First-principles data

gas-phase ion-pair formation e⁻ + GaH(OMe)2 → GaH(OMe)⁺ + OCH3⁻ + e⁻ by PBE0-D3(BJ)//ωB97X-D3(BJ) (remark: not checked against measurements) => thermochemical threshold energy at 0 K 9.38 eV
gas-phase electron-impact dissociative ionization MnBr₃ + e⁻ → Br⁺ + MnBr₂ + 2e⁻ by r2SCAN-D4//ωB97X-D3(BJ) (remark: not checked against measurements) => thermochemical threshold energy at 0 K 13.55 eV
gas-phase dissociative electron attachment e⁻ + Zr(CH2tBu)Cl3 → ZrCl3⁻ + CH2tBu by ωB97M-V//ωB97X-D3(BJ) (remark: not checked against measurements; a ground state's spin is unsure) => thermochemical threshold energy at 0 K 1.48 eV
the gas-phase dissociative electron attachment e⁻ + SnClI → SnCl⁻ + I by B2GP-PLYP-D3(BJ)//ωB97X-D3(BJ) (remark: not checked against measurements) => thermochemical threshold energy at 0 K 1.47 eV
gas-phase ion-pair formation e⁻ + C2H3F → CHF=CH⁺ (rearranged) + H⁻ + e⁻, parent molecule: fluoroethylene by B2GP-PLYP-D3(BJ)//ωB97X-D3(BJ) (remark: not checked against measurements) => thermochemical threshold energy at 0 K 12.99 eV
the gas-phase dissociative electron attachment e⁻ + RuCpEt(CO)2 → RuCpEt(CO)⁻ (rearranged) + CO by PBE0-D3(BJ)//ωB97X-D3(BJ) (remark: not checked against measurements) => thermochemical threshold energy at 0 K 0.96 eV
gas-phase dissociative ionization e⁻ + Al(SiMe3)Cl2 → Al(SiMe3)Cl + Cl⁺ + 2 e⁻ by CCSD(T)//ωB97X-D3(BJ) (remark: not checked against measurements) => thermochemical threshold energy at 0 K 17.93 eV
gas-phase DI channel e⁻ + BHCl → 2e⁻ + BH⁺ + Cl by PBE0-D3(BJ)//ωB97X-D3(BJ) (remark: not checked against measurements) => thermochemical threshold energy at 0 K 14.30 eV
gas-phase ion-pair formation e⁻ + SiH(NHtBu) → Si(NHtBu)⁺ + H⁻ + e⁻ by ωB97M-V//ωB97X-D3(BJ) (remark: not checked against measurements) => thermochemical threshold energy at 0 K 8.55 eV
gas-phase dissociative ionization e⁻ + BMe(OEt) → BMe⁺ + OEt + 2 e⁻ by r2SCAN-D4//ωB97X-D3(BJ) (remark: not checked against measurements; a structure keeps a stray imaginary mode) => thermochemical threshold energy at 0 K 13.20 eV
gas-phase dissociative electron attachment e⁻ + SiMe3(CH2tBu) → SiMe3⁻ + CH2tBu by B2GP-PLYP-D3(BJ)//ωB97X-D3(BJ) (remark: not checked against measurements) => thermochemical threshold energy at 0 K 2.92 eV
reaction Mo(CO)(PH₃)(g) + e⁻ → Mo(PH₃)⁺(g) + CO(g) + 2e⁻ by r2SCAN-D4//ωB97X-D3(BJ) (remark: not checked against measurements; a ground state's spin is unsure; the neutral has a lower form) => thermochemical threshold energy at 0 K 7.35 eV
the gas-phase dissociative ionization e⁻ + Ru(NH2) → Ru + NH2⁺ + 2 e⁻ by CCSD(T)//ωB97X-D3(BJ) (remark: not checked against measurements; an atom's spin-orbit lowering may be too small) => thermochemical threshold energy at 0 K 13.77 eV
the gas-phase ion-pair formation e⁻ + SiHFCl2 → SiHCl2⁺ + F⁻ + e⁻ by CCSD(T)//ωB97X-D3(BJ) (remark: not checked against measurements) => thermochemical threshold energy at 0 K 11.13 eV
gas-phase ion-pair formation e⁻ + WOCl4(NCMe) → WCl4(NCMe)⁺ + O⁻ + e⁻, NCMe: acetonitrile by PBE0-D3(BJ)//ωB97X-D3(BJ) (remark: not checked against measurements) => thermochemical threshold energy at 0 K 11.52 eV
the gas-phase ion-pair formation e⁻ + Si(SiCl3)Cl → SiCl⁺ + SiCl3⁻ + e⁻ by CCSD(T)//ωB97X-D3(BJ) (remark: not checked against measurements) => thermochemical threshold energy at 0 K 6.95 eV